Formula  Case  Theory  Remark  Result
amorphous SiO2 bearing 4.1 fluorine atoms per square nanometer  N atom (bonded to 2 C, and to Si of the surface) of intact adsorbed imidazole, areal coverage of 0.69 per square nanometer  HSE06 ΔSCF on r²SCAN+rVV10 geometries  its lab check passed, but had no case like this; one small patch, and a learned potential made the glass; the surface is metastable, as it has a lower form  N 1s XPS binding energy referred to the vacuum level of the surface before adsorption and calibrated to a single measured peak 406.78 eV
amorphous Si3N4 with 4.3 F and 4.3 NH per nm²  surface N atom (bonded to 3 Si; 2.1 Å below the surface's top heavy atom; one of 11 alike)  PBEsol ΔSCF on r²SCAN+rVV10 geometries  its lab check passed, but had no case like this; one small patch, and a learned potential made the glass; the surface is metastable, as it has a lower form  N 1s CEBE (vs. vacuum, calibrated to one measured line) 403.26 eV; binding energy offset of the nitrogen 1s photoemission peak from the substrate's own peak 0.33 eV